First-principles data

Compound	Space group	Case	Method	Remark	Result
Ga3InO6	Cm, monoclinic	uniaxial strain ε = +0.75% along [010]	SevenNet-0 (machine-learned potential)	-	energy relative to the unstrained cell 0.413 meV/atom; uniaxial stress, positive in tension 1.481 GPa
Sn3GeO8	C2/m	-0.8% uniaxial strain along [010]	rigid-ion Morse (force field)	-	energy relative to the unstrained cell 0.859 meV/atom; uniaxial stress, positive in tension -3.069 GPa
Ru2GeSi	P21	-3% biaxial strain in the (001) plane, other dimensions held	SevenNet-l3i5+D3(BJ) (machine-learned potential)	-	energy relative to the unstrained cell 35.69 meV/atom; mean in-plane stress, positive in tension -16.14 GPa
AlGaIn2O6	R3, rhombohedral	uniaxial strain ε = +2% along [0001]	SevenNet-l3i5 (machine-learned potential)	-	energy relative to the unstrained cell 2.679 meV/atom; uniaxial stress, positive in tension 3.901 GPa
iron trigallide	P42/mnm, tetragonal	-1.5% biaxial strain parallel to (001)	DFT (PBE)	-	energy relative to the unstrained cell 4.650 meV/atom; mean in-plane stress, positive in tension -2.970 GPa
LaAgNCl	R3m, rhombohedral	+3% biaxial strain parallel to (0001)	DFT-LDA	-	energy relative to the unstrained cell 14.93 meV/atom; mean in-plane stress, positive in tension 4.091 GPa
RuNiAl2	P4/mmm	-1.5% biaxial strain in the (001) plane	PET-OMat-S (machine-learned potential)	-	energy relative to the unstrained cell 5.424 meV/atom; mean in-plane stress, positive in tension -4.521 GPa
Ge4SSe3	Pm, monoclinic	uniaxial strain ε = +3.6% along [100]	rVV10	-	energy relative to the unstrained cell 1.749 meV/atom; uniaxial stress, positive in tension 0.634 GPa
SiSn	Imm2, orthorhombic	uniaxial strain ε = +2% along [100]	DFT (PBEsol)	-	energy relative to the unstrained cell 3.093 meV/atom; uniaxial stress, positive in tension 1.835 GPa
CrMoW2N4	P-3m1, trigonal	uniaxial [11-20] strain of +1.5%, laterally clamped	MACE-MPA-0 (machine-learned potential)	-	energy relative to the unstrained cell 4.045 meV/atom; uniaxial stress, positive in tension 8.629 GPa
MoWS2Se2	P-6m2, hexagonal	-1% biaxial strain parallel to (0001)	PET-OMAD-S+D3(BJ) (machine-learned potential)	-	energy relative to the unstrained cell 3.060 meV/atom; mean in-plane stress, positive in tension -2.860 GPa
GeSi3	C2/m	+1.5% uniaxial strain along [100]	DFT (PBE)	-	energy relative to the unstrained cell 2.347 meV/atom; uniaxial stress, positive in tension 2.356 GPa
SnGeO4	P-3m1, trigonal	+2% biaxial strain parallel to (0001)	DFT-LDA	-	energy relative to the unstrained cell 11.86 meV/atom; mean in-plane stress, positive in tension 7.767 GPa
chalcopyrite TlCuSe2	-	+0.75% biaxial strain parallel to (001)	PBE+U	-	energy relative to the unstrained cell 0.448 meV/atom; mean in-plane stress, positive in tension 0.370 GPa
tungsten(IV) telluride	-	two-dimensional (2D) nanosheet, uniaxial ε = -3% along the shortest lattice translation	SCAN	-	energy relative to the unstrained cell 10.73 meV/atom; uniaxial stress, positive in tension -3.291 N/m
layered α-lithium aluminium oxide	-	+1% biaxial strain parallel to (0001)	DFT (PBEsol)	-	energy relative to the unstrained cell 2.167 meV/atom; mean in-plane stress, positive in tension 4.745 GPa
Zn6WTi	P4/mmm, tetragonal	+2% biaxial strain parallel to (001)	PET-OMat-S (machine-learned potential)	-	energy relative to the unstrained cell 6.419 meV/atom; mean in-plane stress, positive in tension 3.453 GPa
In5Sb4Bi	Imm2, orthorhombic	+1.5% biaxial strain parallel to (001)	DFT (PBEsol)	-	energy relative to the unstrained cell 2.524 meV/atom; mean in-plane stress, positive in tension 0.768 GPa
Y2SrSi2	P4mm, tetragonal	uniaxial strain ε = -1% along [001]	SevenNet-0 (machine-learned potential)	doubtful: it relaxed to a cell whose proportions differ from the given one's by over 8%	energy relative to the unstrained cell 0.361 meV/atom; uniaxial stress, positive in tension -0.315 GPa
GeBi2Te4	R-3m	-3% biaxial strain in the (0001) plane	DFT-LDA	-	energy relative to the unstrained cell 14.20 meV/atom; mean in-plane stress, positive in tension -2.497 GPa
GaIn3N4	Pm, monoclinic	-2% biaxial strain parallel to (001)	GFN1-xTB (tight binding)	-	energy relative to the unstrained cell 5.807 meV/atom; mean in-plane stress, positive in tension -2.867 GPa
magnesium metasilicate	C2/m, monoclinic	+3% biaxial strain parallel to (001)	rigid-ion Morse (force field)	-	energy relative to the unstrained cell 15.96 meV/atom; mean in-plane stress, positive in tension 7.861 GPa
ZnMg2O3	P-3m1, trigonal	+2.4% biaxial strain parallel to (0001)	r2SCAN meta-GGA	-	energy relative to the unstrained cell 12.23 meV/atom; mean in-plane stress, positive in tension 8.712 GPa
Sb2Se2Te	R3m, rhombohedral	+2% biaxial strain parallel to (0001)	PET-MAD-S 1.6+D3(BJ) (machine-learned potential)	-	energy relative to the unstrained cell 5.076 meV/atom; mean in-plane stress, positive in tension 1.399 GPa
NiCo4Fe	P3m1, trigonal	+0.5% biaxial strain parallel to (0001)	SevenNet-0 (machine-learned potential)	-	energy relative to the unstrained cell 0.422 meV/atom; mean in-plane stress, positive in tension 1.237 GPa
ZrHfGe2O8	P2, monoclinic	applied [010]–[001] shear of +2.25%	DFT (PBEsol)	-	energy relative to the unstrained cell 0.550 meV/atom; shear stress 0.724 GPa
VBiC2	P63mc, hexagonal	+2.4% biaxial strain parallel to (0001)	DFT-LDA	-	energy relative to the unstrained cell 17.84 meV/atom; mean in-plane stress, positive in tension 6.906 GPa
In2TeS	Fmmm, orthorhombic	under biaxial strain of +2% in the (100) plane, other dimensions fixed	DFT (PBE)	-	energy relative to the unstrained cell 3.020 meV/atom; mean in-plane stress, positive in tension 0.774 GPa
B6O	R-3m	+1.6% uniaxial strain along [1-100]	PBEsol+D3(BJ)	-	energy relative to the unstrained cell 3.016 meV/atom; uniaxial stress, positive in tension 8.848 GPa
W2SeTe3	-	two-dimensional (2D) nanosheet, uniaxial strain εyy = +3%, y in-plane and ⊥ shortest lattice vector	rev-vdW-DF2	-	energy relative to the unstrained cell 8.860 meV/atom; uniaxial stress, positive in tension 2.587 N/m
PtSnSe4	-	two-dimensional (2D) nanosheet, biaxially strained in plane by +0.5%	r2SCAN meta-GGA	-	energy relative to the unstrained cell 0.483 meV/atom; mean in-plane stress, positive in tension 0.464 N/m
1T-stannic selenide	P-3m1, trigonal	uniaxial strain ε = +2.25% along [11-20]	DFT-LDA	-	energy relative to the unstrained cell 3.243 meV/atom; uniaxial stress, positive in tension 1.875 GPa